bare Cu2O(111) surface, Ru atom (bonded to 10 C) of intact adsorbed Ru(EtCp)2, coverage 0.81 per nm² by r²SCAN on r²SCAN+rVV10 geometries (remark: another termination may be more stable; the surface is metastable, as it has a lower form) => Bader charge of Ru (ground state) 0.60 e
gas-phase dissociative electron attachment e⁻ + LaPhCl2 → LaCl2 + Ph⁻ by CCSD(T)//ωB97X-D3(BJ) (remark: not checked against measurements) => thermochemical threshold energy at 0 K 2.33 eV
reaction Ru(acac)2(CO)2* → Ru(acac)2(CO)* + CO* on Ru(0001) precovered with 4.4 C2H5 per nm², 1.59 nm² cell, acac: acetylacetonate by optB88-vdW//rev-vdW-DF2 (remark: the same calculation in rev-vdW-DF2 missed its lab check on clean surfaces' barriers; the layer rearranges into a higher form than its reference, and a lower one may exist; the search may have missed a lower arrangement of the layer; any barrier to entering the layer is left out) => energy of the transition state relative to the gas-phase reactant -1.38 eV
Pt(111) surface with a 1/4 ML (2×2) oxygen overlayer in fcc hollow sites, C atom (in C9H9O3Ru; bonded to 2 H and C, and to Pt of the surface) of the adsorbed product of the step Ru(dmbd)(CO)3 → C9H9O3Ru* + H* (Ru(dmbd)(CO)3 dissociates at a C-H bond of one of the diene's methyls; dmbd = 2,3-dimethylbutadiene), coverage 0.94 per nm² by PBEsol ΔSCF on r²SCAN+rVV10 geometries (remark: not checked against measurements; the program warned about the relaxation's electronic state; the product may have lower forms) => core-level C 1s binding-energy shift (relative to C bonded to 2 H, C and Ru in gaseous Ru(dmbd)(CO)3, after adding the adsorbate-free surface's work function) -0.76 eV
m-hafnium(IV) oxide, complex formed by niobium substituting for hafnium and calcium substituting for hafnium, in its lowest form at each charge by DD-r²SCAN (remark: not checked against measurements) => relaxation volume (charge -2, Fermi level at the valence band top) 8.3 Å³, relaxation volume (charge -2, Fermi level at the conduction band bottom) 5.8 Å³
amorphous InZnO_x (In/Zn = 1/2), O atom (bonded to 1 In and 2 Zn; 2.59 Å from the defect) at interstitial H (charge -1; as H on metal; nearest metals In at 1.9 Å, Zn at 2.0 Å, In at 2.2 Å, In at 3.2 Å and In at 3.2 Å) by DFT (r2SCAN) (remark: not checked against measurements; a learned potential made the glass; usually not the lowest form at this charge; without the cell's charged background, about 0.2 eV higher per unit of positive charge; with the core hole its sign may differ) => initial-state O 1s binding-energy shift (relative to its element's mean in the defect-free film) -0.32 eV, initial-state O 1s binding-energy shift (relative to the same atom without the defect) -0.30 eV
solid Er(bipy)(C6H9O2)3 (C6H9O2 has SMILES CCC(=O)C=C(C)[O-]), molecular crystal, space group P21/c, 4 formula units per primitive cell by rev-vdW-DF2 => density 1.629 g/cm³, lattice constant along the unique axis 22.894 Å
adsorbate-free Co (0001) facet, surface Co atom (bonded to 9 Co, and to O of the adsorbate; 0.1 Å above the adsorbate-free surface's top heavy atom; one of 3 alike) beside intact adsorbed CF3COOH, coverage 1.19 per nm² by r²SCAN on r²SCAN+rVV10 geometries => Bader charge of Co (ground state) 0.19 e, Bader charge of Co (with the core hole, counting its charge) 0.05 e, local spin moment of Co (ground state) 1.93 μB, local spin moment of Co (with the core hole) 0.57 μB, range of the initial-state Co 2p3/2 shifts over the like atoms (highest less lowest) 0.09 eV